Calculated properties

At the DFT (LDA) level, Sc₂InN₃ (Immm) (remark: doubtful: it includes the strain energy of another functional's geometry) shows a mixing enthalpy with respect to Fm-3m ScN and Fm-3m InN of 47.06 meV atom⁻¹.